## monoclinic Mg5ZnO6(1 0 0) slab (space group C2/m, #12), 6.3 Å thick
DFT-PBEsol results
surface energy: 0.98 J/m2

## cubic nickel disilicide(1 1 0) slab (space group Fm-3m, #225), 5.8 Å thick
MACE-MPA-0 (machine-learned potential) results
surface energy: 1.21 J/m2

## Pb4SnSe5 (space group I4/mmm), (100) surface, 6.4 Å film
DFT (LDA) results
surface energy: 0.64 J/m2

## Al2O3 (space group Pnnm), (010) surface, 19.4 Å film
MACE-MPA-0 (machine-learned potential) results
surface energy: 1.60 J/m2
measured: Al2O3 (phase not stated): mean surface energy = 0.905 J/m² (polycrystal)